Simulation summary

1. Zr2GeN [P63/mmc]: DFT (r2SCAN) net magnetic moment μ 0.0 μB/atom
2. IrCuGa3 [P3m1]: DFT (r2SCAN) net magnetic moment μ 0.0 μB/atom
3. Mg<sub>3</sub>Al<sub>6</sub>Mo<sub>4</sub>Se<sub>6</sub>S<sub>14</sub> [P3]: r2SCAN+rVV10 net magnetic moment μ 0.0 μB/atom
4. Ba6Mg19Al4 [R3m]: DFT (r2SCAN) (remark: the magnetic order is undecided) net magnetic moment μ 0.0 μB/atom
5. ReBr<sub>4</sub> [C2/m]: r2SCAN+rVV10 net magnetic moment μ 0.0 μB/atom
6. MnGeO<sub>3</sub> ilmenite: r2SCAN+U net magnetic moment μ 0.0 μB/atom
7. MnVW<sub>4</sub>Se<sub>12</sub> [P1]: r2SCAN+rVV10 net magnetic moment μ 0.0 μB/atom
8. Mg3Zr4N7 [I4/mmm]: DFT (r2SCAN) net magnetic moment μ 0.0 μB/atom
9. K2Ba10Si4O18(O2) [P4/m]: DFT (r2SCAN) net magnetic moment μ 0.0 μB/atom
10. TaMoC<sub>2</sub> [P4/mmm]: DFT (r2SCAN) net magnetic moment μ 0.0 μB/atom
11. RbLi₃Sc₂Sb₂Te₂ [R3m, rhombohedral]: r2SCAN+rVV10 net magnetic moment μ 0.0 μB/atom
12. Fe3Ni [P4/nmm]: DFT (r2SCAN) (remark: the magnetic order is undecided) net magnetic moment μ 2.2 μB/atom
13. NbMo<sub>3</sub>O<sub>8</sub> [P1]: r2SCAN+rVV10 net magnetic moment μ 0.0 μB/atom
14. BiSbSeS<sub>2</sub> [Pnma]: vdW-DF-cx net magnetic moment μ 0.0 μB/atom
15. LaIn<sub>5</sub>(BO<sub>3</sub>)<sub>6</sub> [P-3]: DFT (r2SCAN) net magnetic moment μ 0.0 μB/atom
16. NbO(PO<sub>4</sub>) [Pna2<sub>1</sub>]: DFT (r2SCAN) net magnetic moment μ 0.0 μB/atom
17. Y2Cu5Be2Al3 [C2/m]: HSEsol net magnetic moment μ 0.0 μB/atom
18. CaSiAs<sub>2</sub> [I-42d]: HSEsol net magnetic moment μ 0.0 μB/atom
19. Hf<sub>6</sub>Ga<sub>3</sub>Ge<sub>6</sub>SiTe<sub>2</sub> [I-4m2]: r2SCAN+rVV10 net magnetic moment μ 0.0 μB/atom
20. V<sub>4</sub>Pd<sub>2</sub>C<sub>3</sub> [C2/m]: DFT (LDA) net magnetic moment μ 0.0 μB/atom
21. Ti<sub>6</sub>InGa [Fm-3m]: DFT (r2SCAN) (remark: the magnetic order is undecided) net magnetic moment μ 0.0 μB/atom
22. α-NdIr<sub>2</sub>Si<sub>2</sub>: DFT (r2SCAN) (remark: 4f moments left out) net magnetic moment μ 0.0 μB/atom
23. Zn2NiAl2F14 [P-3]: r2SCAN+rVV10 net magnetic moment μ 0.0 μB/atom
24. Cs<sub>2</sub>Ag<sub>2</sub>PtTe<sub>3</sub> [P2<sub>1</sub>/m]: DFT (r2SCAN) net magnetic moment μ 0.0 μB/atom